Q: What does HSE06 give for AgCu2PS4 [Pmn21] (+2.4% uniaxial strain along [010])?
A: The calculated smallest valence-to-conduction band gap at the same k-point is 2.535 eV.

Task: estimate the LC-ωPBE result for Al2PSb [R3m, No. 160] (+2.4% biaxial strain in the (0001) plane, other dimensions held).
Answer: calculated smallest valence-to-conduction band gap at the same k-point 5.396 eV